Computed values

We ran r²SCAN on Ti2Pd9Bi (P4/mmm) and found that its Im ε_inter at ħω = 3 eV is 23 and its Im ε_inter at ħω = 5 eV is 6.3.